Calculated properties

With SCAN, we obtain for Al2 Mo3 Nb3 (space group R32, #155) (lattice fixed to that of W3Mo3Al2) an electronic density of states near the Fermi level (within about 0.2 eV) of 0.830 states/eV per atom.
With DFT-PBEsol, we obtain for Al1 Ca1 F6 (space group Fm-3m, #225) (uniaxial strain ε = +0.75% along [111]) an electronic density of states near the Fermi level (within about 0.2 eV) of 1.378 states/eV per atom, an E(ε) − E(0) of 0.060 meV per atom and a uniaxial stress σ (positive in tension) of 0.148 GPa.
With optB88-vdW, we obtain for L10 titanium aluminide an electronic density of states near the Fermi level (within about 0.2 eV) of 0.922 states/eV per atom and an avg. Fermi velocity v_F of 3.580 10⁵ m/s.
With DFT-HSE06, we obtain for Al3 Co2 Ni1 (space group P4/mmm, #123) an electronic density of states near the Fermi level (within about 0.2 eV) of 0.217 states/eV per atom.